First-principles data

DFT-PBEsol gives the cristobalite-type GeO₂ (001) surface in P4₁2₁2 (10.8 Å thick layer) an EA of 5.93 eV.
r2SCAN+D3(BJ) predicts that a free-standing 2D crystal of orthorhombic Sn₃ZnO₄ in Pmm2 (2-layer) (remark: doubtful) has an EA of 2.72 eV.
DFT-PBEsol gives the (100) surface plane of lautite (CuAsS) (22.9 Å thick layer) a density of states within about 0.2 eV of the Fermi energy of 0.065 states/eV per atom.
vdW-DF-C09 predicts that monoclinic Y₂Sc₂AlGaN₆ in C2 has a directional harmonic mean hole mass ⟨1/m_h*⟩⁻¹ of 0.430 m_e.
DFT-PBE gives monoclinic ZrTiO₄ in C2/m a shortest interatomic distance of 1.940 Å.
DFT-PBE predicts that the (010) surface of In4AlGaAs6 in Cm (6.3 Å film) has an EA of 4.25 eV.
PBEsol+D3(BJ) predicts that the cubic LaIn₃ (111) surface in Pm3̄m (10.9 Å thick layer) has a density of states within about 0.2 eV of the Fermi energy of 0.545 states/eV per atom.
DFT-PBE gives a neutral Si-on-Ge antisite in monoclinic GeSi₂ in C2/m (36-atom supercell) an average outward displacement of the defect's nearest neighbors of -0.041 Å and a maximum displacement of a host atom from its unrelaxed position of 0.044 Å.
DFT (LDA) gives the trigonal Zr₃CN₂ (101̄0) surface in P3̄m1 (8.5 Å thick layer) (remark: doubtful: it includes the strain energy of another functional's geometry) a surface formation energy of 3.15 J m-2.
DFT-PBE gives Cu at the Ni position (site 1 of 2) in tetragonal PtNi₃Al₄ in P4/mmm (1 of 12 replaced) a substitution energy of 0.82 eV.
DFT-PBE predicts that Cu at the Co position in D019 MoCo₃ in P6₃/mmc (1 of 18 replaced) has a lattice constant a of 5.113 Å, a unit-cell edge length c of 4.095 Å, a mean distance between the dopant and its 12 nearest neighbours of 2.557 Å and a relative variation of the volume per atom of 0.516 %.
DFT-PBEsol predicts that monoclinic Al₇Ga₂P₃As₆ in Cm (remark: doubtful) has an effective mass of electrons of 0.32 m_e.